First-principles data

non-crystalline HfO$_2$ with 6.7 surface OH groups per square nanometer, reaction [C5H7O2]* + Hf(NEtMe)4 → NEtMe* + [C5H7O2]Hf(NEtMe)3* (Hf(NEtMe)4 = tetrakis(ethylmethylamido)hafnium) at a full inhibitor layer of acetylacetone (enol) (bound by Hacac + OH* → C5H7O2* + H2O; 3.3 per nm²), cell footprint 1.19 nm²; r2SCAN+rVV10 (remark: an unconfirmed saddle; one patch of a glass that a learned potential made); reacting Hf-O distance at the transition state (shorter of two): 2.13 Å; reacting Hf-O distance at the transition state (longer of two): 4.00 Å; reacting N-Hf distance at the transition state (shorter of two): 2.30 Å; reacting N-Hf distance at the transition state (longer of two): 3.06 Å